First-principles data

At the r²SCAN ΔSCF on r²SCAN+rVV10 geometries level, a Cl atom (bonded to Hf, and to Cu of the surface; one of 4 alike) of intact adsorbed HfCl4 on pristine copper (100) substrate (surface coverage 0.99 nm⁻²) (remark: not checked against measurements) shows a Cl 2p3/2 BE shift (after adding the work function of the surface without adsorbates, reference: Cl attached to Hf in HfCl4 vapor) of -2.80 eV, a Cl 2p3/2 BE shift, initial-state part (adsorbate-free surface WF added, reference: Cl bonded to Hf in gas-phase HfCl4) of -0.34 eV and an electronic relaxation part of the work-function-corrected chlorine 2p3/2 XPS shift vs. Cl attached to Hf in HfCl4 vapour (Φ of the adsorbate-free surface added) of -2.46 eV.